Calculated properties

When Ca4AsSbO (I4mm) is calculated with PBEsol+D3, the volume is 23 Å³/atom.

We ran MACE-MPA-0 (machine-learned potential) on In3P2As (I-4m2) and found that its volume is 28 Å³/atom.